First-principles data

When Nb2WMo (Pmm2) (at 16 GPa) is calculated with WC, the DOS near EF (about ±0.2 eV) is 0.536 states/eV per atom.
When CuPt-type GaAs0.5Sb0.5 is calculated with DFT (PBE) (remark: doubtful), the DOS near EF (about ±0.2 eV) is 0.030 states/eV per atom.
When WMo2Al intermetallic (Ama2) (+2.4% uniaxial strain along [001]) is calculated with DFT-LDA, the DOS near EF (about ±0.2 eV) is 0.448 states/eV per atom.
When the cesium copper sulfide CsCu4S3 (P4/mmm) (on the lattice of RbCu4S3) is calculated with DFT (PBEsol), the DOS near EF (about ±0.2 eV) is 0.464 states/eV per atom.
We ran DFT-LDA on a free-standing 2D crystal of TaSe2 (tantalum diselenide) and found that its DOS near EF (about ±0.2 eV) is 0.620 states/eV per atom.
When the copper cadmium tin oxide Cu2CdSnO4 (P-3m1) (-3% uniaxial strain along [1-100]) is calculated with r2SCAN meta-GGA, the DOS near EF (about ±0.2 eV) is 0.544 states/eV per atom and the max. atomic spin moment ms is 0.000 Bohr magnetons.
When In2NAs (R3m) (-3% biaxial strain in the (11-20) plane) is calculated with DFT (PBE), the DOS near EF (about ±0.2 eV) is 0.167 states/eV per atom, the strain energy per atom is 16.36 meV per atom and the mean biaxial stress (tension positive) is -3.865 GPa.
We ran LAK on the lead mercury telluride PbHgTe2 (R-3m) (at 2 GPa) and found that its DOS near EF (about ±0.2 eV) is 0.314 states/eV per atom and its ⟨vF⟩ is 6.611 10⁵ m/s.
We ran DFT (PBEsol) on CdSn4SSe4 (Imm2) and found that its DOS near EF (about ±0.2 eV) is 0.025 states/eV per atom.
We ran RPBE on the zirconium molybdenum nitride ZrMoN2 (P-6m2) (+3% shear strain between [1-100] and [11-20]) and found that its DOS near EF (about ±0.2 eV) is 0.526 states/eV per atom.
When ordered Sn0.25Ge0.75 (R3m) is calculated with DFT-LDA, the DOS near EF (about ±0.2 eV) is 0.041 states/eV per atom.
When Ti2MnFe intermetallic (P4/mmm) is calculated with PBE+D2, the DOS near EF (about ±0.2 eV) is 0.620 states/eV per atom, the ⟨vF⟩ is 3.909 10⁵ m/s, the spin polarisation near the Fermi level is -45.73 % and the max. atomic spin moment ms is 0.758 Bohr magnetons.
We ran revTPSS on Mg2PdZn (P4/mmm) (-0.5% uniaxial strain along [001]) and found that its DOS near EF (about ±0.2 eV) is 0.296 states/eV per atom.
When MoReS2Te2 (P3m1) is calculated with DFT-LDA, the DOS near EF (about ±0.2 eV) is 0.431 states/eV per atom.
When the lanthanum silicide La3Si2 (P4/mbm) (at 4 GPa) is calculated with DFT (PBEsol), the DOS near EF (about ±0.2 eV) is 1.095 states/eV per atom.
We ran r2SCAN+D3(BJ) on SnSSe (R3m) (on the lattice of WSSe) and found that its DOS near EF (about ±0.2 eV) is 0.507 states/eV per atom and its ⟨vF⟩ is 5.856 10⁵ m/s.
When the strontium manganese iron oxide Sr2MnFeO6 (P4/mmm) (+1.5% biaxial strain in the (001) plane, other dimensions held) is calculated with DFT (PBEsol) (remark: doubtful), the DOS near EF (about ±0.2 eV) is 0.254 states/eV per atom, the spin polarisation near the Fermi level is 32.46 % and the strain energy per atom is 5.624 meV per atom.
When TiNbCN (P-6m2) is calculated with r2SCAN meta-GGA, the DOS near EF (about ±0.2 eV) is 0.446 states/eV per atom and the ⟨vF⟩ is 5.300 10⁵ m/s.
When Pd2In3 (P-3m1) is calculated with LDA (VWN), the DOS near EF (about ±0.2 eV) is 0.291 states/eV per atom.
We ran DFT (PBE) on the molybdenum chromium aluminum carbide MoCrAlC (P63mc) and found that its DOS near EF (about ±0.2 eV) is 0.668 states/eV per atom.
We ran DFT (PBE) on SrGa3 (Pm-3m) (remark: doubtful) and found that its DOS near EF (about ±0.2 eV) is 0.552 states/eV per atom and its ⟨vF⟩ is 7.623 10⁵ m/s.
When InBi (F-43m) (-0.8% biaxial strain in the (110) plane) is calculated with optB88-vdW (remark: doubtful), the DOS near EF (about ±0.2 eV) is 0.120 states/eV per atom.
We ran optB88-vdW on AuInClBr (Amm2) (remark: doubtful) and found that its DOS near EF (about ±0.2 eV) is 0.046 states/eV per atom.
We ran DFT (PBE) on Fe2Pt2PdNi intermetallic (Cm) (+3.6% uniaxial strain along [100], other dimensions held) and found that its DOS near EF (about ±0.2 eV) is 0.868 states/eV per atom, its spin polarisation near the Fermi level is -54.74 % and its max. atomic spin moment ms is 3.018 Bohr magnetons.